First-principles data

According to HSE06, a defect pair of a substitutional carbon dopant and a substitutional carbon dopant (C<sub>Si</sub>–C<sub>Si</sub>) in Si (net spin 1 μB at charge -1 and 0 μB at charge -2) (remark: the pair isn't bound at some charges) has a double acceptor level (-1/-2) above E<sub>v</sub> of 0.95 eV and a double acceptor level (-1/-2) below E<sub>c</sub> of 0.19 eV.
At the HISS level, interstitial Mo in α-Al2O3 (space group R-3c) (net spin 1 μB at charge -1 and 0 μB at charge -2) (remark: one charge is never the lowest (negative U); this method missed its lab check) shows a double acceptor level (-1/-2) above E<sub>v</sub> of 7.52 eV and a double acceptor level (-1/-2) below E<sub>c</sub> of 1.92 eV.
At the DD-RSH-CAM + a hydrogenic model with r2SCAN's band mass level, a magnesium interstitial (Mg<sub>i</sub>) in CdTe (cadmium telluride) (remark: a lower state may be missing; spin-orbit coupling matters here, and is left out; this method missed its lab check) shows a double donor level (+2/+1) above E<sub>v</sub> of 1.91 eV, a double donor level (+2/+1) below E<sub>c</sub> of 0.05 eV, a donor level (+1/0) above E<sub>v</sub> of 1.95 eV and a donor level (+1/0) below E<sub>c</sub> of 0.01 eV.
At the HSE06 level, Ir on Cd's site in Mg3CdTe4 (space group P-43m) (an ordered alloy) (remark: spin-orbit coupling matters here, and is left out; less sure for a partly filled d or f shell; a charge may not be stable; the host's gap may be too narrow) shows a double donor level (+2/+1) above E<sub>v</sub> of 0.13 eV and a double donor level (+2/+1) below E<sub>c</sub> of 2.62 eV.
At the r2SCAN with HSE06 band edges level, a silver interstitial (Ag<sub>i</sub>) in zinc-blende BN (remark: a lower state may be missing; not converged with the cell's size; less sure for a partly filled d or f shell; a charge may not be stable; an unsure finite-size correction; the host's gap may be too narrow) shows a triple donor level (+3/+2) above E<sub>v</sub> of 0.22 eV and a triple donor level (+3/+2) below E<sub>c</sub> of 5.57 eV.
At the r²SCAN level, a defect pair of chlorine replacing carbon and a hydrogen interstitial (Cl<sub>C</sub>–H<sub>i</sub>) in 4H-SiC (space group P6<sub>3</sub>mc, No. 186) (on the quasi-cubic site of C, net spin 1 μB at charge +1 and 0 μB at charge 0, in a metastable form at charge 0) (remark: depends on the cell's size; this method missed its lab check) shows a donor level (+1/0) above E<sub>v</sub> of 2.28 eV and a donor level (+1/0) below E<sub>c</sub> of 0.33 eV.
According to HISS, strontium replacing hafnium (Sr<sub>Hf</sub>) in ordered Hf<sub>0.5</sub>Zr<sub>0.5</sub>O<sub>2</sub> (space group Pc, No. 7) (net spin 1 μB at charge -1 and 0 μB at charge -2) (remark: one charge is never the lowest (negative U); this method missed its lab check) has a double acceptor level (-1/-2) above E<sub>v</sub> of 1.49 eV and a double acceptor level (-1/-2) below E<sub>c</sub> of 5.00 eV.
According to HSE06, a defect pair of tungsten replacing hafnium and a hafnium vacancy (W<sub>Hf</sub>–V<sub>Hf</sub>) in monoclinic HfO<sub>2</sub> (net spin 2 μB at charge +2 and 1 μB at charge +1) (remark: the same atoms are lower as another defect; the pair isn't bound at some charges) has a double donor level (+2/+1) above E<sub>v</sub> of 0.91 eV and a double donor level (+2/+1) below E<sub>c</sub> of 4.81 eV.
According to HSE06, an arsenic interstitial (As<sub>i</sub>) in hafnon (HfSiO<sub>4</sub>) (remark: a lower state may be missing; the host's gap may be too narrow; this method missed its lab check) has a transition level (+3/+1) above E<sub>v</sub> of 3.68 eV, a transition level (+3/+1) below E<sub>c</sub> of 3.56 eV, a transition level (+1/-1) above E<sub>v</sub> of 4.15 eV, a transition level (+1/-1) below E<sub>c</sub> of 3.10 eV, a transition level (-1/-3) above E<sub>v</sub> of 5.11 eV and a transition level (-1/-3) below E<sub>c</sub> of 2.14 eV.
At the DD-r2SCAN level, gold replacing indium (Au<sub>In</sub>) in InP (indium phosphide) (in its lowest form at each charge) shows a double acceptor level (-1/-2) above E<sub>v</sub> of 0.90 eV, a pressure coefficient of the (-1/-2) charge transition level with respect to the valence band edge of 12 meV/GPa and a d[E<sub>C</sub> − ε(-1/-2)]/dP of 76 meV/GPa.
According to r2SCAN+rVV10 with HSE06 band edges, a nitrogen interstitial (N<sub>i</sub>) in stibnite (Sb<sub>2</sub>S<sub>3</sub>) (remark: a lower state may be missing; an unsure finite-size correction; a charge may not be stable) has a transition level (+5/+4) above E<sub>v</sub> of 0.41 eV and a transition level (+5/+4) below E<sub>c</sub> of 1.42 eV.
According to HSE06, a defect pair of sulfur replacing oxygen and tin replacing silicon (S<sub>O</sub>–Sn<sub>Si</sub>) in low quartz (SiO<sub>2</sub>) (in its lowest form at each charge) (remark: not checked against measurements) has an acceptor level (0/-1) above E<sub>v</sub> of 6.06 eV, a pressure coefficient of the (0/-1) charge transition level with respect to the valence band edge of 67 meV/GPa and a d[E<sub>C</sub> − ε(0/-1)]/dP of 38 meV/GPa.
According to r2SCAN with HSE06 band edges + a hydrogenic model with r2SCAN's band mass, a magnesium interstitial (Mg<sub>i</sub>) in cubic ordered Ga<sub>0.875</sub>Al<sub>0.125</sub>As (space group F-43m, No. 216) (an ordered alloy) (remark: a lower state may be missing; spin-orbit coupling matters here, and is left out) has a double donor level (+2/+1) above E<sub>v</sub> of 1.46 eV, a double donor level (+2/+1) below E<sub>c</sub> of 0.03 eV, a donor level (+1/0) above E<sub>v</sub> of 1.48 eV and a donor level (+1/0) below E<sub>c</sub> of 0.01 eV.
According to r²SCAN, an extra Sc atom in hydrogenated amorphous silicon carbide (SiC:H) with 42% H (mean over cells' lowest sites) (remark: not checked against measurements; the glass is a bond-switching model; charge or spin leaves the guest in some cells) has a donor level (+1/0) above E<sub>v</sub> of 1.35 eV.
According to G₀W₀@r2SCAN + r2SCAN+rVV10 relaxation energies, Cl on Sb's site in GaAlSb2 (space group P-4m2) (an ordered alloy) (remark: spin-orbit coupling matters here, and is left out; a charge may not be stable; not converged with the cell's size; not checked against measurements) has an acceptor level (0/-1) above E<sub>v</sub> of 1.13 eV.
At the G₀W₀@r2SCAN + r2SCAN relaxation energies level, a palladium interstitial (Pd<sub>i</sub>) in zircon-type ZrSiO<sub>4</sub> (remark: a lower state may be missing; less sure for a partly filled d or f shell; an unsure finite-size correction; the host's gap may be too narrow; not converged with the cell's size; not checked against measurements) shows a transition level (+4/+3) above E<sub>v</sub> of 0.71 eV and a triple donor level (+3/+2) above E<sub>v</sub> of 1.45 eV.
According to DD-r2SCAN, rhodium replacing magnesium (Rh<sub>Mg</sub>) in MgO (magnesium oxide) (net spin 1 μB at charge +2 and 0 μB at charge +1) has a double donor level (+2/+1) above E<sub>v</sub> of 1.55 eV and a double donor level (+2/+1) below E<sub>c</sub> of 7.07 eV.
At the DD-r2SCAN level, N on O's site next to interstitial H in InGaZnO4 (space group P2/m) (with its cations ordered, on the O site with 2 Ga + 2 Zn neighbours at a mean 2.03 Å, net spin 1 μB at charge +1 and 0 μB at charge 0, in a metastable form at charge +1) (remark: one charge is never the lowest (negative U); the pair isn't bound at some charges) shows a donor level (+1/0) above E<sub>v</sub> of 1.02 eV and a donor level (+1/0) below E<sub>c</sub> of 3.06 eV.
According to DD-RSH-CAM, copper replacing magnesium (Cu<sub>Mg</sub>) in orthorhombic ordered Mg<sub>0.5</sub>Zn<sub>0.5</sub>O (space group Pmc2<sub>1</sub>, No. 26) (an ordered alloy) (remark: less sure for a partly filled d or f shell; the host's gap may be too wide; this method missed its lab check) has a transition level (+3/+1) above E<sub>v</sub> of 1.07 eV, a transition level (+3/+1) below E<sub>c</sub> of 4.67 eV, a donor level (+1/0) above E<sub>v</sub> of 1.35 eV and a donor level (+1/0) below E<sub>c</sub> of 4.38 eV.
According to r²SCAN, a single W impurity in hydrogenated a-SiC with 42% H (mean over cells' lowest sites) (remark: not checked against measurements; the glass is a bond-switching model; an electronic state is unsure; inside a band) has a double donor level (+2/+1) above E<sub>v</sub> of -0.12 eV.
At the HSEsol level, Se on O's site in wurtzite ZnO (space group P63mc) (in its lowest form at each charge) (remark: not checked against measurements) shows a double donor level (+2/+1) above E<sub>v</sub> of 0.30 eV, a pressure coefficient of the (+2/+1) charge transition level with respect to the valence band edge of -29 meV/GPa and a d[E<sub>C</sub> − ε(+2/+1)]/dP of 44 meV/GPa.
At the HSE06 level, Cu on Hf's site in 1T-HfS2 (space group P-3m1) (remark: less sure for a partly filled d or f shell; this method missed its lab check) shows a transition level (+1/-1) above E<sub>v</sub> of 0.18 eV and a transition level (+1/-1) below E<sub>c</sub> of 1.69 eV.
According to G₀W₀@r2SCAN + r2SCAN relaxation energies, arsenic replacing selenium (As<sub>Se</sub>) in cubic ordered Mg<sub>0.25</sub>Zn<sub>0.75</sub>Se (space group P-43m, No. 215) (an ordered alloy) (remark: the host's gap may be too narrow; not converged with the cell's size; not checked against measurements) has an acceptor level (0/-1) above E<sub>v</sub> of 1.16 eV.
At the HSEsol level, a defect pair of cadmium replacing gallium and silicon replacing gallium (Cd<sub>Ga</sub>–Si<sub>Ga</sub>) in GaN (gallium nitride) (in its lowest form at each charge) (remark: not checked against measurements) shows a donor level (+1/0) above E<sub>v</sub> of 0.12 eV, a pressure coefficient of the (+1/0) charge transition level with respect to the valence band edge of -2 meV/GPa and a d[E<sub>C</sub> − ε(+1/0)]/dP of 39 meV/GPa.
At the HISS level, a substitutional platinum dopant (Pt<sub>C</sub>) in cubic C (space group Fd-3m, No. 227) (net spin 2 μB at charge 0 and 3 μB at charge -1, in a metastable form at charge 0) (remark: this method missed its lab check) shows an acceptor level (0/-1) above E<sub>v</sub> of 4.06 eV and an acceptor level (0/-1) below E<sub>c</sub> of 1.95 eV.
At the HISS level, an oxygen vacancy (V<sub>O</sub>) in tetragonal GeO<sub>2</sub> (net spin 1 μB at charge +1 and 0 μB at charge 0) (remark: one charge is never the lowest (negative U); this method missed its lab check) shows a donor level (+1/0) above E<sub>v</sub> of 3.31 eV and a donor level (+1/0) below E<sub>c</sub> of 1.73 eV.
At the r2SCAN with HSE06 band edges + a polaron self-interaction correction level, cadmium replacing aluminum (Cd<sub>Al</sub>) in cubic ordered In<sub>0.25</sub>Al<sub>0.75</sub>P (space group P-43m, No. 215) (an ordered alloy) (remark: may be too deep; the host's gap may be too narrow; this method missed its lab check) shows an acceptor level (0/-1) above E<sub>v</sub> of 0.40 eV and an acceptor level (0/-1) below E<sub>c</sub> of 2.00 eV.
According to G₀W₀@r2SCAN + r2SCAN+rVV10 relaxation energies, Sb on Se's site in MgZnSe2 (space group P-4m2) (an ordered alloy) (remark: a charge may not be stable; the host's gap may be too narrow; not converged with the cell's size; not checked against measurements) has a double donor level (+2/+1) above E<sub>v</sub> of 0.44 eV.
At the PBEsol on r2SCAN geometries level, an added lanthanum atom in borosilicate glass with B:Si = 4:15 (mean over cells' lowest sites) (remark: not checked against measurements; the glass is a bond-switching model) shows a transition level (+3/+1) above E<sub>v</sub> of 1.85 eV and a donor level (+1/0) above E<sub>v</sub> of 4.37 eV.
At the rev-vdW-DF2 level, P on Cl's site in free-standing monolayer ZrNCl (β) (remark: such values missed their lab check) shows a double donor level (+2/+1) above E<sub>v</sub> of -0.08 eV, a double donor level (+2/+1) below E<sub>c</sub> of 2.00 eV, an ε(+2/+1) vs. vacuum of -6.96 eV, a donor level (+1/0) above E<sub>v</sub> of 0.84 eV, a donor level (+1/0) below E<sub>c</sub> of 1.07 eV and an ε(+1/0) vs. vacuum of -6.03 eV.
According to HISS, fluorine replacing arsenic (F<sub>As</sub>) in GaAs (gallium arsenide) (net spin 0 μB at charge +2 and 1 μB at charge +1) (remark: one charge is never the lowest (negative U); this method missed its lab check) has a double donor level (+2/+1) above E<sub>v</sub> of 0.99 eV and a double donor level (+2/+1) below E<sub>c</sub> of 0.73 eV.
At the HSE06 level, Sn on P's site in zinc-blende GaP (space group F-43m) (in its lowest form at each charge) (remark: not checked against measurements) shows an acceptor level (0/-1) above E<sub>v</sub> of 0.54 eV, a pressure coefficient of the (0/-1) charge transition level with respect to the valence band edge of -2 meV/GPa and a d[E<sub>C</sub> − ε(0/-1)]/dP of -18 meV/GPa.